Simulation summary

Q: What does HISS give for a (010) slab of Cd$_3$Se$_2$Te (space group Imm2) (d$_{slab}$ = 13.2 Å)?
A: The computed E$_g$ is 2.1 eV.

Task: estimate the HSE06 hybrid DFT result for a (010) slab of CuInGa$_3$ (space group P2$_1$/m) (d$_{slab}$ = 7.8 Å).
Answer: computed E$_g$ 0.0 eV

Task: estimate the HISS result for a (010) slab of Ca$_3$Zn$_2$Ge$_4$ (space group C2/m) (d$_{slab}$ = 4.2 Å).
Answer: computed E$_g$ 0.0 eV

Q: What does HSE06 hybrid DFT give for MgHfNiZn (space group F-43m)?
A: The computed E$_g$ is 0.0 eV.

Q: What does r2SCAN meta-GGA give for a (11-20) slab of CaCoNi$_2$Ga$_4$ (space group R-3m) (d$_{slab}$ = 4.0 Å)?
A: The computed E$_g$ is 0.0 eV.

Q: What does HSE06 hybrid DFT give for Fe$_3$CoNi$_6$ (space group P2$_1$/m)?
A: The computed E$_g$ is 0.0 eV.

Q: What does r²SCAN+rVV10 give for InB$_4$N$_5$ (space group Cm)?
A: The computed E$_g$ is 2.7 eV.

Q: What does HLE16 give for NaLiMnBr$_2$Cl$_2$ (space group Pm)?
A: The computed E$_g$ is 3.6 eV.

Q: What does r²SCAN+D3(BJ) give for Ba4PdRh7Cd4 (space group Cm)?
A: The computed E$_g$ is 0.0 eV.

Q: What does DFT-LDA give for a (100) slab of Cu$_2$SiSe$_3$ (space group Imm2) (d$_{slab}$ = 11.7 Å)?
A: The computed E$_g$ is 0.4 eV.

Task: estimate the HSE06 hybrid DFT result for Pd8Al (space group I4/mmm).
Answer: computed E$_g$ 0.0 eV

Task: estimate the DFT (PBEsol) result for a (10-10) slab of Hf$_4$In$_2$BN (space group P-3m1) (d$_{slab}$ = 14.4 Å).
Answer: computed E$_g$ 0.0 eV